## monoclinic HfO2 [P21/c, monoclinic], substitutional Ni impurity at the Hf site (Ni_Hf), charge +1, spin 1/2, about C1 symmetry, nucleus: Ni with 6 O at 1.84 to 2.06 Å, part of the defect, 1.95 Å from the atom with the most spin
DD-PBE0 on HSE06 geometries results
remark: transition-metal guests' couplings missed their lab check; a lower, rearranged state exists; the ground state is unsure; much of the isotropic part may be the PAW potential's error; the orbital term is left out, and may be large
isotropic ⁶¹Ni hyperfine interaction: 16.3 MHz